crystal & space group & method & reflectance (450 nm) [%] & reflectance (550 nm) [%] & reflectance (633 nm) [%] & reflectance (650 nm) [%] \\
\hline
Ni2 P2 Sm1 & No. 139 & r2SCAN & 44 & 45 & 47 & 48 \\